DFT results

According to DFT-r2SCAN, the (11-24) facet of NiAs-type aluminum phosphide in P63/mmc, #194 has a surface formation energy of 0.73 J m-2.
According to DFT-r2SCAN, the (102) facet of FeNi3Be2 in P4/mmm, #123 has a surface formation energy of 2.63 J m-2.